Computed values

Task: estimate the optB88-vdW result for the (100) surface of Ba2Cu2Cd2S5 in C2/m (6.6 Å film).
Answer: valence band maximum below the vacuum level 3.54 eV

Task: estimate the HLE17 result for the (11-20) surface of Mg2PbS3 in P-3m1 (3.8 Å slab).
Answer: valence band maximum below the vacuum level 6.89 eV

Task: estimate the DFT-LDA result for the (11-20) surface of ordered MgSe0.5Te0.5 in R-3m (10.0 Å slab).
Answer: valence band maximum below the vacuum level 4.90 eV

Task: estimate the DFT (r2SCAN) result for the (110) surface of AuAlS2 in P2/c (9.4 Å slab).
Answer: valence band maximum below the vacuum level 6.02 eV

Q: What does HISS give for the (010) surface of In5N2P3 in Cm (5.8 Å slab)?
A: The valence band maximum below the vacuum level is 5.95 eV.

Task: estimate the DFT (PBEsol) result for a (11-20) film of MgCuAs (about 8 Å thick (on the ordered crystal's own axes)).
Answer: valence band maximum below the vacuum level 4.41 eV

Q: What does DFT (PBEsol) give for a sheet of Pt2STe3?
A: The valence band maximum below the vacuum level is 4.73 eV.

Task: estimate the r2SCAN+D4 result for the (11-20) surface of Ac2S2Te in P-3m1 (7.3 Å film).
Answer: valence band maximum below the vacuum level 4.15 eV

Q: What does HISS give for P substituting for C (P_C) in a sheet of CoC4N2H4Cl2 (1/8 substitution) (remark: doubtful: the run may have ended in a false, metastable or unconverged electronic or spin state)?
A: The valence band maximum below the vacuum level is 6.30 eV.

Q: What does DFT (r2SCAN) give for the (101) surface of Tl2SeCl2Br4 in I4/m (17.4 Å slab)?
A: The valence band maximum below the vacuum level is 6.85 eV.

Task: estimate the HISS+SOC result for the (11-20) surface of HgZn2S2Se in P3m1 (6.0 Å slab).
Answer: valence band maximum below the vacuum level 6.67 eV

Task: estimate the r2SCAN+D3(BJ)-ATM result for the (100) surface of GaAl2AsSb2 in I-4m2 (8.5 Å film).
Answer: valence band maximum below the vacuum level 4.98 eV

Q: What does BEEF-vdW give for the (110) surface of half-Heusler TiRhSb in F-43m (8.6 Å film)?
A: The valence band maximum below the vacuum level is 4.44 eV.

Task: estimate the DFT (PBEsol) result for the (010) surface of MgCd2S3 in Immm (10.7 Å film).
Answer: valence band maximum below the vacuum level 5.17 eV

Task: estimate the DFT (r2SCAN) result for the (110) surface of Cs2ScAgF6 in Fm-3m (12.6 Å slab).
Answer: valence band maximum below the vacuum level 6.30 eV

Task: estimate the DFT (r2SCAN) result for the (110) surface of In2SnS in I-42d (6.6 Å slab).
Answer: valence band maximum below the vacuum level 4.55 eV